First-principles data

Crystal & Symmetry & System & Theory & Remark & Result \\
\hline
titanium tantalum silver carbide TiTaAgC & R3m & - & TM & - & volume 14.3 Å³/atom \\
europium carbide EuC2 & I4/mmm & - & HSE12s & - & largest spin moment on one atom 6.919 μB \\
Zr4CN3 & Cmmm & - & r²SCAN & without LO-TO splitting & highest zone-center phonon 604 cm-1 \\
YZnAs & P-6m2 & - & optB88-vdW & - & density of states within about 0.2 eV of the Fermi level 0.189 states/eV per atom; mean Fermi velocity 4.997 10⁵ m/s \\
scandium aluminum tin carbide Sc6AlSnC2 & Fm-3m & - & M06-SX & - & theoretical band gap 0.00 eV \\
Cs2ZnSiTe4 & I-42m & - & HSE06 & - & volume 37.9 Å³/atom \\
K2SeI4 & I4/mmm & shear strain of +2.25% between the [001] and [110] directions & DD-r2SCANH & - & theoretical band gap 3.11 eV \\
intermetallic Rh3AuAl4 & P4/mmm & - & PBEsol & - & elastic constant C33 236.6 GPa; elastic constant C44 88.61 GPa; Poisson's ratio (Hill average) 0.316; longitudinal speed of sound in a polycrystal 5.651 km/s; transverse speed of sound in a polycrystal 2.934 km/s; elastic Debye temperature 407.3 K \\
AuO2F6 & P-1 & at p = 1 GPa & B3LYP & - & magnetic moment 0.11 μB/atom \\
lanthanum platinum phosphide LaPt5P & P4/mmm & - & PBEsol & - & volume 16.9 Å³/atom \\
nickel magnesium germanide NiMgGe & P4/nmm & at the lattice parameters of NiAlGe & r²SCAN & - & resistivity times mean free path, ρλ (along c) 13.71 10⁻¹⁶ Ω m² \\
vanadium tantalum nitride VTa2N3 & R32 & - & LAK & - & theoretical band gap 0.00 eV \\